First-principles data

MACE-MPA-0 (machine-learned potential) run on Na2MgSiSe4 (I-42m) finished: lowest optical phonon at the zone centre (negative if imaginary) = 29.51 cm⁻¹
PET-MAD-S 1.6 (machine-learned potential) run on TaMoRuPt (Pmmm) finished: lowest optical phonon at the zone centre (negative if imaginary) = 101.4 cm⁻¹